DFT results

B on Si's site near the interface of SiO2 on Si(001) (3.7 Å into the Si from interface 1) was studied in HISS (remark: one site in one model; shallow levels aren't counted), where its equilibrium charge state for any Fermi level position in the Si gap equals -1 e.